Simulation summary

Formula	System	Functional	Remark	Result
gaseous CoH(OSi(CH3)(OSiH3)2)Cp(CO)	-	ωB97X-D3(BJ)	-	electric dipole moment 4.81 D
single gas-phase pair of neutral Sb and Hg atoms	lowest state found, positive when the dipole vector (− to +) points toward Hg	scalar-relativistic r2SCAN	-	electric dipole moment at an internuclear distance of 0.9 Å 1.60 D; electric dipole moment at an internuclear distance of 1 Å -2.19 D; electric dipole moment at an internuclear distance of 1.1 Å -0.90 D; electric dipole moment at an internuclear distance of 1.2 Å -0.29 D; electric dipole moment at an internuclear distance of 1.3 Å -0.15 D; electric dipole moment at an internuclear distance of 1.4 Å 0.36 D
gaseous GeH2(NHMe2)	-	PBE0-D3(BJ)	-	molecular dipole moment 4.78 D; orbital energy of the HOMO -5.58 eV; theoretical HOMO-LUMO separation 4.98 eV; zero point energy 287.2 kJ mol⁻¹; S° at T = 298 K 338 J/(mol K); ω of the strongest IR band (harmonic) 1853 cm^-1
gaseous Cu(C9H13N2)2 (C9H13N2 has SMILES C(=C1CCC[N-]1)C1=NCCC1)	from the crystal with space group C2/c, 4 formula units per primitive cell	rev-vdW-DF2	-	electric dipole moment 0.01 D; ⟨Cu–N⟩ 1.958 Å
gaseous Lu(OH)3	-	PBE0-D3(BJ)	-	molecular dipole moment 0.01 D; orbital energy of the HOMO -7.91 eV; theoretical HOMO-LUMO separation 6.40 eV; zero point energy 95.9 kJ mol⁻¹; S° at T = 298 K 355 J/(mol K); ω of the strongest IR band (harmonic) 232 cm^-1
gaseous AlCpCl2	-	PBE0-D3(BJ)	-	molecular dipole moment 4.01 D; orbital energy of the HOMO -7.51 eV; theoretical HOMO-LUMO separation 6.57 eV; zero point energy 230.5 kJ mol⁻¹; S° at T = 298 K 387 J/(mol K); ω of the strongest IR band (harmonic) 852 cm^-1
gaseous ZrCl(OMe)	name: chloro(methoxo)zirconium	ωB97M-V without VV10//ωB97X-D3(BJ)	a ground state's spin is unsure	electric dipole moment 3.25 D
gaseous [MoBr4]2	-	PBE0-D3(BJ)	a ground state's spin is unsure	molecular dipole moment 0.12 D; orbital energy of the HOMO -7.29 eV; theoretical HOMO-LUMO separation 3.13 eV; zero point energy 20.9 kJ mol⁻¹; S° at T = 298 K 640 J/(mol K); ω of the strongest IR band (harmonic) 274 cm^-1
single gas-phase pair of neutral Ne and Os atoms	lowest state found, positive when the dipole vector (− to +) points toward Os	scalar-relativistic r2SCAN	-	electric dipole moment at an internuclear distance of 0.25 Å 0.79 D; electric dipole moment at an internuclear distance of 0.3 Å 0.36 D; electric dipole moment at an internuclear distance of 0.35 Å -0.35 D; electric dipole moment at an internuclear distance of 0.4 Å -0.99 D; electric dipole moment at an internuclear distance of 0.45 Å -2.18 D; electric dipole moment at an internuclear distance of 0.5 Å -4.14 D
gaseous GeCl2(OH)	name: dichloro(hydroxo)germanium	ωB97M-V without VV10//ωB97X-D3(BJ)	-	electric dipole moment 1.97 D
gaseous GeCl4	name: germanium tetrachloride	ωB97M-V without VV10//ωB97X-D3(BJ)	-	electric dipole moment 0.01 D
gaseous Ga2(C5H9O2)2(Et)4 (C5H9O2 has SMILES [O-]CC1CCCO1)	from the crystal with space group P21/c, 4 formula units per primitive cell, hypothetical packing copied from the Al analogue	rev-vdW-DF2	-	electric dipole moment 0.34 D; ⟨Ga–O⟩ 2.211 Å; ⟨Ga–C⟩ 1.983 Å
single gas-phase pair of neutral He and Ne atoms	lowest state found, positive when the dipole vector (− to +) points toward Ne	scalar-relativistic r2SCAN	-	electric dipole moment at an internuclear distance of 0.25 Å 3.43 D; electric dipole moment at an internuclear distance of 0.3 Å 3.48 D; electric dipole moment at an internuclear distance of 0.35 Å 3.45 D; electric dipole moment at an internuclear distance of 0.4 Å 3.40 D; electric dipole moment at an internuclear distance of 0.45 Å 3.36 D; electric dipole moment at an internuclear distance of 0.5 Å 3.33 D
gaseous Si(OMe)3(OCH2CF3)	-	PBE0-D3(BJ)	-	molecular dipole moment 2.37 D; orbital energy of the HOMO -8.39 eV; theoretical HOMO-LUMO separation 8.18 eV; zero point energy 467.1 kJ mol⁻¹; S° at T = 298 K 550 J/(mol K); ω of the strongest IR band (harmonic) 1153 cm^-1
gaseous Ru(CH2SiH2CH2SiH2CH2CH3)Cp(CO)2	-	ωB97X-D3(BJ)	-	electric dipole moment 3.85 D
gaseous GeH2(thf)	name: dihydrido(tetrahydrofuran)germanium	ωB97M-V without VV10//ωB97X-D3(BJ)	-	electric dipole moment 4.71 D